Calculated properties

rev-vdW-DF2 predicts that Ru(CH3)Cp(CO)2 adsorbed on Ru(0001) precovered with 6.3 CH3 per nm² (1.59 nm² cell) (remark: this method missed its lab check on clean surfaces; the layer rearranges into a higher form than its reference, and a lower one may exist; it may split as it lands; the search may have missed a lower arrangement of the layer) has a change in adsorbate binding energy from the clean surface (positive = weakened, negative = strengthened) of 1.60 eV. hybrid DFT (HSE06) gives interstitial-type H defect near the interface of an orthorhombic Hf₀.₅Zr₀.₅O₂(100) layer on non-crystalline SiO₂ (6.2 Å into the orthorhombic Hf0.5Zr0.5O2 from interface 2, bonded to 1 O at charge +1, bonded to 1 Hf + 1 Zr at charge -1) (remark: one site in one model; its depth differs with its charge) a net spin magnetic moment in charge state +1 of 0.00 μB, a distance from the H atom to its nearest bonded neighbor, O, in the +1 charge state of 0.969 Å and an IAO-based partial atomic charge on H at total charge +1 of 0.36 e. DD-RSH-CAM gives an interstitial argon atom in 2H-MoTe₂ in No. 194 (remark: this charge state isn't settled) a shortest Ar–Te separation, defect charge 0 of 2.96 Å. hybrid DFT (HSE06) gives vanadium (V, which isn't a vacancy) on Sn's site in rutile SnO2 in P42/mnm (in its lowest form at each charge) (remark: not checked against measurements) a formation energy relative to the unstrained crystal at -1.5% hydrostatic volume strain, charge +1, Fermi energy at the valence band edge of -160 meV, a formation energy relative to the unstrained crystal at +1.5% hydrostatic volume strain, charge +1, Fermi energy at the valence band edge of 142 meV, a change in defect formation energy at -2% biaxial strain in the (001) plane for charge state +1, with the Fermi level at the VBM of -228 meV, a change in defect formation energy at +2% biaxial strain in the (001) plane for charge state +1, with the Fermi level at the VBM of 129 meV, a formation energy relative to the unstrained crystal at -1% strain under [100] uniaxial stress, charge +1, Fermi energy at the valence band edge of -22 meV and a formation energy relative to the unstrained crystal at +1% strain under [100] uniaxial stress, charge +1, Fermi energy at the valence band edge of 16 meV. hybrid DFT (HSE06) gives the fluorine–germanium complex (F(O)–Ge(La)) in A-La₂O₃ (charge +1, spin 1/2, on the O site with 6 La at a mean 2.73 Å, about Cs symmetry, nucleus: La with 7 O at 2.34 to 2.69 Å, 3.47 Å from the atom with the most spin, mean of 2 alike) (remark: this charge is never the stable one; the isotropic part lacks core polarization) a ¹³⁹La isotropic hyperfine coupling constant of 15.8 MHz and an anisotropic ¹³⁹La hyperfine coupling constant b (A∥ = a + 2b) of 0.72 MHz. binary-encounter-Bethe (BEB) theory on G0W0 levels//ωB97X-D3(BJ) predicts that gaseous SnMe2(NMe2) (name: (dimethylamido)dimethyltin) (remark: not checked against measurements) has an electron energy at the ionization cross section maximum of 66 eV. DFT (r2SCAN) gives an O atom (bonded to 2 In and 1 Ga; 3.60 Å from the defect) at an O vacancy holding two H (charge +2; as one H on metal and a hydroxyl; the missing O was bonded to 1 In and 2 Ga; nearest metals Ga at 1.8 Å, In at 2.2 Å, Ga at 2.5 Å, Ga at 3.4 Å and Ga at 3.8 Å) in amorphous In-Ga-Zn oxide (In:Ga:Zn = 2:3:1) (remark: not checked against measurements; a learned potential made the glass; without the cell's charged background, about 0.2 eV higher per unit of positive charge; with the core hole its sign may differ) an initial-state O 1s binding energy relative to the average for oxygen in the defect-free film of -0.32 eV and a change in the atom's initial-state O 1s binding energy on introducing the defect of 0.12 eV. HISS gives O-deficient site (V_O) with added N close to the a-La₂O₃/a-SiO₂ interface (1.8 Å into the amorphous La2O3 from interface 1) (remark: one site in one model; a metastable level in HSE06; includes a wider rearrangement of the stack; the same calculation in HSE06 missed its lab check) a +2/+1 CTL referenced to the VBM of amorphous La₂O₃ of 2.81 eV and a +1/0 CTL referenced to the VBM of amorphous La₂O₃ of 3.49 eV. r²SCAN+rVV10 predicts that the etch reaction CuCl(s) + 2 NH3(g) → CuCl(NH3)2(g) of bulk CuCl in F-43m has an overall reaction energy per removed atom of 0.29 eV. r²SCAN on r²SCAN+rVV10 geometries gives C-doped 2H-WS₂ (P63/mmc) with 2.08% of S sites substituted (7.7×10²⁰ cm⁻³) (bulk layered crystal, periodic array of neutral dopants, at the undoped r2SCAN+rVV10 lattice, no spin-orbit coupling) (remark: not checked against measurements) a shift of the lowest split CBM level upon doping of 0.030 eV, a Bloch spectral weight of the lowest-lying level of the split CB edge of 60 %, an energy shift on doping of the second-lowest component of the split conduction band minimum of 0.093 eV, a spectral weight of the second-lowest CBM-derived level of 20 %, a ΔE on doping (3rd-lowest sublevel of the split CB edge) of 0.304 eV and a w_3 of the split conduction band minimum of 9 %. G0W0@ωB97X-D3(BJ)//ωB97X-D3(BJ) gives gaseous B(NMe3) (name: (trimethylamine)boron) (remark: not checked against measurements) an E_B of occupied level 1 (numbered from the HOMO, degenerate levels grouped) of 5.5 eV, an E_B of occupied level 2 (numbered from the HOMO, degenerate levels grouped) of 7.6 eV, an E_B of occupied level 3 (numbered from the HOMO, degenerate levels grouped) of 8.6 eV, an E_B of occupied level 4 (numbered from the HOMO, degenerate levels grouped) of 13.2 eV, an E_B of occupied level 5 (numbered from the HOMO, degenerate levels grouped) of 13.5 eV and an E_B of occupied level 6 (numbered from the HOMO, degenerate levels grouped) of 14.1 eV. rev-vdW-DF2 gives one Sc atom replacing one Al atom 2.3 Å under the Al-terminated (001) face of theta-phase CuAl₂ (remark: this method missed its lab check on pure metals) an energy to replace one aluminum atom with scandium using the elemental solids as reservoirs of -0.57 eV and a seg. energy (ref. like site at depth 4.7 Å, negative favors this site) of 0.22 eV. r²SCAN+rVV10 predicts that a gain peak (mostly the symmetric Ge-H stretch of GeH3 bonded to Si) in the infrared difference spectrum (after less before, reacting groups only, field normal to the surface, 20 cm-1 line width) of the step Ge2H6(g) → GeH3* + GeH3* (at two neighbouring top atoms (bare Si and bare Si)) on Si(111) with adsorbed H covering the rest of the surface (1.2 nm² cell) (remark: the product may have lower forms) has an ω_harm of 2124 cm^-1. harmonic transition-state theory on RPBE//rev-vdW-DF2 gives the surface reaction SiH₃Cl(ads) → SiH₃(ads) + Cl(ads) on Co/Si-terminated CoSi(100) initially covered with CH₂CHCH₂ at 3.4 per nm² (1.17 nm² cell) (remark: the layer rearranges into a higher form than its reference, and a lower one may exist; it may split as it lands; the reactant is unbound in this method, so this means little) a 200 °C forward rate constant, log10(k/s⁻¹) of 3.8, a 300 °C forward rate constant, log10(k/s⁻¹) of 5.3 and a 400 °C forward rate constant, log10(k/s⁻¹) of 6.4. hybrid DFT (HSE06) predicts that Si on N's site next to Si on N's site in beta-Si3N4 in P63/m (in its lowest form at each charge) (remark: the pair may not be bound; not checked against measurements) has a transition level ε(2+/0) measured from the VBM of 1.20 eV, a pressure coefficient of the (+2/0) transition level relative to the valence band maximum of -1 meV/GPa and a pressure dependence of the (+2/0) level depth below E_C, d(E_C − E_T)/dP of 15 meV/GPa. RPBE//r²SCAN+rVV10 gives the reaction HCl(g) → HCl(surface, split or whole) on (101̄0) surface of GaN, capped with one OH per top-layer Ga and one H per top-layer N, after uptake of 6.1 HCl per nm² (0.99 nm² cell) (remark: not checked against measurements; a rebuilt layer, which a real surface needn't reach) an average reaction energy from zero to this coverage of -0.63 eV and a mean reaction energy between 4.1 nm⁻² and this coverage of -0.54 eV. HSE06 on r²SCAN geometries gives a Zn atom (bonded to 4 O at 1.89 to 2.00 Å) in a-In–Ga–Zn–O with cation ratio In:Ga:Zn = 1:1:2 (defect-free, quenched sample 8) (remark: such values missed their lab check; a learned potential made the glass) a C_Q (e²qQ/h) of ⁶⁷Zn of -18.7 MHz. PBEsol ΔSCF on HSE06 geometries gives an O atom (bonded to 1 Si at 1.62 Å and 1 Hf at 1.95 Å with an angle of 144°; 4.9 Å from the defect's centre; 2.0 Å into the amorphous SiO2 from the SiO2/HfO2 interface nearest the channel's upper face) at an O vacancy (charge 0; 0.6 Å into the amorphous SiO2 from the SiO2/HfO2 interface nearest the channel's upper face) in a stack of Si(110)/SiO₂/HfO₂ stack (remark: atoms' shifts narrowly missed their lab check; one small model of the interface) a XPS binding-energy shift of O 1s from the same atom's defect-free value of -0.08 eV, an O 1s core-level shift in the initial-state approximation, with respect to the same atom in the absence of the defect of -0.07 eV and a core-hole screening contribution to the O 1s shift with respect to the same atom in the absence of the defect of -0.01 eV. DD-PBE0 on r²SCAN geometries gives cobalt interstitial in amorphous As₂Se₃ (charge 0, mean over cells' lowest sites) (remark: not checked against measurements; a learned potential made the glass; the guest binds to a flaw of the glass in some cells) a solution energy (atomic Co reference) of -4.36 eV. r²SCAN+rVV10//rev-vdW-DF2 gives the reaction SiBr3* → SiBr2* + Br* on Mo/Si-terminated tetragonal MoSi2(110) (remark: the same calculation in rev-vdW-DF2 missed its lab check) an activation energy from the adsorbed reactant of 0.14 eV. PBE0-D3(BJ)//ωB97X-D3(BJ) gives the pre-reactive complex for gas-phase ligand exchange between GeCl₂(CH₃)₂ and Al(CH₃)₃ to form GeCl(CH₃)₃ and Al(CH₃)₂Cl (singlet) (remark: not checked against measurements) a H − H(separated reactants) at 298 K of -37.7 kJ/mol. HSE06-D3(BJ)//r²SCAN+rVV10 gives the ligand transfer F* + CH3COCl → Cl* + CH3COF, which hands Cl to a top Zn atom (originally bonded to 4 F and 1 O) on fluorinated wurtzite ZnO (101̄0) surface with an F coverage of 11.9 nm⁻² (1.34 nm² cell) (remark: not checked against measurements; other bonds change too; the surface is metastable, as it has a lower form) a reactant adsorption energy before reaction (negative means binding) of -0.80 eV. HSE06 on r²SCAN geometries predicts that Mo-substituted In₂O₃ (Ia-3, 3.12% of In atoms replaced, dopant density 9.5×10²⁰ cm⁻³) (periodic array of neutral dopants, site beside 6 O, at the undoped r2SCAN lattice, site symmetry -3, no spin-orbit coupling) (remark: not checked against measurements; another form is close in energy, and other methods may prefer it; one dopant per cell can't show mixed charge states) has a free carriers per dopant in the host bands of 0.00. TASK on r²SCAN geometries gives P-4m2 InAlP₂ doped with 1.4×10²¹ cm⁻³ Mg (12.5% of the Al sites) (ordered alloy, periodic array of neutral dopants, at the undoped r2SCAN lattice, no spin-orbit coupling) (remark: the same calculation in HSE06 missed its lab check; the band edge that is followed isn't the host's outermost in this method) a theoretical E_g(charged) − E_g(neutral) for the undoped host with as many holes in jellium of 0.064 eV.